gallium zinc oxide (amorphous, 5 Ga per 1 Zn), O atom (of a hydroxyl; neighbours Ga at 1.84 Å (which has 4 O), Zn at 2.08 Å (4 O); H at 0.981 Å; 0.98 Å from the defect) at interstitial H (charge +1; as a hydroxyl; nearest metals Ga at 2.4 Å, Zn at 2.5 Å, Ga at 3.0 Å, Ga at 3.1 Å and Ga at 3.2 Å), 1 eV broadening, energy scale calibrated to ZnO's measured peak | r2SCAN with half a core hole (remark: such values missed their lab check; a learned potential made the glass) | rising-edge energy at 0.25 Mb in the O K-edge absorption spectrum 534.25 eV | spectral centroid Ec of the oxygen K-edge absorption in the range 528 to 548 eV 539.98 eV | O K-edge XANES peak energy (peak 1 of 3) 535.9 eV | O K-edge absorption peak energy (2nd of 3 peaks) 538.6 eV | O K-edge XANES peak position (peak 3 of 3) 542.6 eV
indium gallium oxide (amorphous, 1 In per 2 Ga), O atom (neighbours Ga at 1.82 Å (which has 4 O), Ga at 1.84 Å (4 O), In at 2.52 Å (6 O)), defect-free, quenched sample 7, 1 eV broadening, energy scale calibrated to ZnO's measured peak | r2SCAN with a full core hole (remark: such values missed their lab check; a learned potential made the glass) | rising-edge energy at 0.25 Mb in the O K-edge absorption spectrum 532.12 eV | spectral centroid Ec of the oxygen K-edge absorption in the range 528 to 548 eV 538.15 eV | O K-edge XANES peak energy (peak 1 of 2) 533.7 eV | O K-edge absorption peak energy (2nd of 2 peaks) 536.7 eV
amorphous In-Ga oxide (In:Ga = 2:1), O atom (neighbours In at 2.06 Å (which has 6 O), In at 2.09 Å (5 O), In at 2.12 Å (6 O), In at 2.36 Å (6 O)), defect-free, quenched sample 4, 1 eV broadening, energy scale calibrated to ZnO's measured peak | r2SCAN with half a core hole (remark: such values missed their lab check; a learned potential made the glass) | rising-edge energy at 0.25 Mb in the O K-edge absorption spectrum 531.57 eV | spectral centroid Ec of the oxygen K-edge absorption in the range 528 to 548 eV 538.79 eV | O K-edge XANES peak energy (peak 1 of 4) 533.3 eV | O K-edge absorption peak energy (2nd of 4 peaks) 536.5 eV | O K-edge XANES peak position (peak 3 of 4) 539.7 eV | X-ray absorption peak energy Ep (O K edge, 4th of 4 peaks) 545.2 eV
amorphous oxide with a metal composition of In:Ga:Zn = 5:1:3, O atom (neighbours Ga at 1.83 Å (which has 4 O), In at 2.07 Å (5 O), In at 2.18 Å (6 O)), defect-free, quenched sample 5, 1 eV broadening, energy scale calibrated to ZnO's measured peak | r2SCAN with a full core hole (remark: such values missed their lab check; a learned potential made the glass) | rising-edge energy at 0.25 Mb in the O K-edge absorption spectrum 532.23 eV | spectral centroid Ec of the oxygen K-edge absorption in the range 528 to 548 eV 538.10 eV | O K-edge XANES peak energy (peak 1 of 2) 534.4 eV | O K-edge absorption peak energy (2nd of 2 peaks) 537.0 eV